First-principles data

With r²SCAN with spin–orbit coupling, we obtain for Zr2Pt2AlBi [I-42d] a spin-orbit-induced spin splitting in the valence band of 6 meV, a linear spin-splitting coefficient for holes of 0.15 eV Å, a magnitude of the conduction-band spin splitting of 60 meV and a spin-splitting strength α in the conduction band of 0.52 eV Å.
With r²SCAN, we obtain for the Ba-Al compound Ba7Al13 [P-3m1, no. 164] a Ba 5p PDOS per atom integrated over occupied states of 5.9, a barium 5p band centre (filled states only, Fermi level at zero) of -13.80 eV, an Al 3p PDOS per atom integrated over occupied states of 2.5 and an aluminum 3p band centre (filled states only, Fermi level at zero) of -2.25 eV.